Simulation summary

Task: estimate the r2SCAN+rVV10 result for 4H-SiC(000-1), with one H on each top C atom, after replacing 9.2 H per nm² by I (0.98 nm² cell) (remark: on the hexagonally stacked one of this polytype's two terraces; this coverage is unstable against its neighbours, or a lower structure was missed; this method missed its lab check on level shifts).
Answer: surface-modification-induced change in vacuum level relative to the electrostatic potential at the slab center 1.25 eV

Task: estimate the rev-vdW-DF2//r2SCAN+rVV10 result for tetragonal SrTiO3(001), SrO-ended, hydroxylated and restructured, bearing OH bridged between two Sr as well as lattice OH, with 1.7 HF nm⁻² adsorbed (1.21 nm² slab cell).
Answer: surface-modification-induced change in vacuum level relative to the electrostatic potential at the slab center 0.71 eV

Task: estimate the r2SCAN+rVV10 result for HBr/anatase-TiO2(001) (coverage 0.8 nm⁻², clean starting surface) (1.28 nm² slab cell) (remark: a rebuilt layer, which a real surface needn't reach; the starting surface has a lower form).
Answer: surface-modification-induced change in vacuum level relative to the electrostatic potential at the slab center 0.57 eV